First-principles data

At the PBE+D3(BJ) level, trigonal ordered MoS0.5Se1.25Te0.25 (P3m1, no. 156) shows a lattice parameter a of 3.267 angstrom, a lattice constant c of 25.32 angstrom, a calculated density of 6.884 g/cm³, an average nearest-neighbour interatomic distance of 2.503 angstrom and an avg. distance from Mo to its 6 NNs of 2.519 angstrom.

At the DFT (PBEsol) level, AlGa2P3 (P3m1) shows an E_f of -0.46 eV/atom.